Calculations on tetragonal O4 Rb3 Tc1 (space group I-42m) (uniaxial [100] strain of -2%) with PBEsol yield a calculated lowest direct bandgap of 1.288 eV.